DFT results

Q: What does MACE-MPA-0 (machine-learned potential) give for InBP2 (R3m, rhombohedral)?
A: The shear modulus (Hill average) is 22.46 GPa, the Young's modulus (Hill average) is 61.01 GPa, the elastic constant C11 is 84.29 GPa, the elastic constant C12 is 42.13 GPa, the elastic constant C13 is 76.14 GPa and the elastic constant C33 is 180.0 GPa.

Q: What does PBE give for the (110) surface plane of intermetallic TaMo (Pm-3m, cubic) (18.1 Å film)?
A: The density of states within about 0.2 eV of the Fermi level is 0.757 states/eV per atom.

Q: What does PET-OMAD-S+D3(BJ) (machine-learned potential) give for AlGaB2P4 (P-42m, tetragonal)?
A: The formation energy is -0.23 eV per atom.

Q: What does HSE06@PBE give for a (111)-cut slab of CaCl2 (calcium chloride) (about 8 Å thick, with I for the outermost Cl)?
A: The ionization potential is 7.74 eV.

Q: What does PBEsol give for Ti2HfCN2 (P3m1)?
A: The density of states within about 0.4 eV of the Fermi level is 0.345 states/eV per atom.

Task: estimate the AM05 result for AgAsO2 (C2, monoclinic).
Answer: formation energy -0.68 eV per atom

Task: estimate the PBEsol result for the (100) surface plane of Ruddlesden–Popper KLaTiO4 (5.7 Å film).
Answer: mean distance to the nearest neighbour 2.087 Å, distance between the film's outermost nuclei 4.143 Å and shortest distance between two atoms 1.716 Å

Task: estimate the PBEsol result for gallium aluminum nitride (GaAl3N4) (Pm, monoclinic).
Answer: lattice constant a 5.043 Å, lattice constant b 3.130 Å and lattice constant c 5.417 Å

Task: estimate the PET-OMAD-S (machine-learned potential) result for In3PSb2 (P3m1, trigonal).
Answer: lowest optical phonon at the zone centre (negative if imaginary) 29.99 cm⁻¹

Task: estimate the PET-MAD-S 1.6 (machine-learned potential) result for intermetallic MgCd2Ag3 (P-3m1, trigonal).
Answer: transverse speed of sound in a polycrystal 1.469 km/s and elastic Debye temperature 186.9 K

Task: estimate the PET-OMat-S (machine-learned potential) result for a neutral Sr interstitial in alpha-NaFeO2-type SrHfN2 (R-3m) (28-atom cell, from the pure elements).
Answer: formation energy 8.41 eV

Q: What does PBEsol give for the (010) surface of VW2Si6 (C2/m) (9.0 Å film)?
A: The calculated band gap is 0.00 eV.